We ran PW6B95-D3(BJ)//ωB97X-D3(BJ) on the gas-phase reaction Sn(CH3)F3 + HF → SnF4 + CH4 (remark: the same calculation in ωB97M-V missed its lab check on activation energies) and found that its H(TS) − H(separated reactants) at 298 K on the singlet (S = 0) surface is 120.5 kJ mol⁻¹.
When arsenic at an interstitial site (As_{i}) in 4H-SiC in P63mc (4H phase, 1 × 10^20 cm^-3 of defects with charge +5, ignoring scattering by free carriers, mean over crystal directions) is calculated with PBEsol (partly with r2SCAN force constants) + T-matrix and Boltzmann transport (remark: the same calculation in r2SCAN missed its lab check on dopants that give free carriers; the defect's scattering is probably a little low; from a small supercell, whose images affect the defect strongly), the lattice thermal conductivity at 300 K with defect scattering from force-constant changes only (defect mass neglected) is 227 W m-1 K-1.
When atomic sulfur adsorbed on the Si–Ti-terminated (0001) surface of Ti5Si3 (S coverage 2.1 atoms/nm², lowest-energy site) is calculated with rev-vdW-DF2, the height of the sulfur atom over the uppermost atoms of the pristine surface is 1.44 Å, the closest sulfur–titanium contact distance is 2.39 Å and the net Bader charge of S is -1.03 e.
We ran HSE on an Al vacancy near the interface of SiO2 on polar Al0.25Ga0.75N surfaces (d = 5.9 Å from interface 1 on the Al0.25Ga0.75N side, metal-polar Al0.25Ga0.75N (0001) contacting SiO2, 4×N coordination) (remark: one site in one model; a broken-symmetry spin state) and found that its total spin magnetisation in charge state 0 is 1 Bohr magnetons, its minimum N–N distance across the vacancy (q = 0) is 3.60 Å and its maximum on-site spin moment from Hirshfeld partitioning, on N, charge state 0 is 0.76 Bohr magnetons.
When the band of the antisymmetric deformation of CH3 bonded to Si (6 modes per cell) at the reacting site after the step O-H* + SiMe3(NMe2) → O-SiMe3* + HNMe2 on AlN(10-10) with all Al on-top sites singly occupied by OH and all N on-top sites by H (in-plane cell area of 0.9 nm²) is calculated with rev-vdW-DF2 (remark: not checked against measurements; the product may have lower forms), the surface-normal component of the infrared intensity per cell is 5.2 km/mol.
When the reaction HOCl + Ge(OH)(GeH3)3 → HCl + Ge(OH)(GeH3)2(OGeH3) in aqueous solution (1 M in pure H2O, no dissociation, no explicit solvent waters) is calculated with PBE0-D3(BJ)/SMD//B3LYP-D4 (remark: checked against only a few measurements), the reaction Gibbs energy ΔrG at 25 °C is -262.7 kJ mol⁻¹.
We ran LDA on r2SCAN+rVV10 geometries on a free-standing (-201) film of 6 cation layers cut from θ (C2/m) Al2O3 (indexed on a 11.8 × 2.9 × 5.6 Å cell, 2×1 cell, with 2 HF taken up on each face per 41 Å² cell) (remark: not checked against measurements; sensitive to the arrangement of H) and found that its absolute value of the vacuum-level discontinuity across the film is 0.00 eV.
When the aqueous equilibrium [FeI(H2O)5]²⁺ + I⁻ ⇌ [FeI2(H2O)4]⁺ + H2O is calculated with ωB97M-V/C-PCM//B3LYP-D4 with no outer waters (remark: the same calculation in ωB97M-V/SMD missed its lab check), the log K for binding at 25 °C is 7.5.